Simulation summary

At the HSE level, In incorporated on the Ge sublattice (In_Ge) (next to 2 Ge and 2 Si) in orthorhombic GeSi2 in Fmmm (1 in 12) (remark: doubtful) shows a substitutional energy of 1.17 eV. According to r²SCAN, P incorporated on the Te sublattice (P_Te) (site 3 of 4) in monoclinic Cd3Hg3S2Te4 in Pm (1 in 8) has a substitutional energy of 1.29 eV.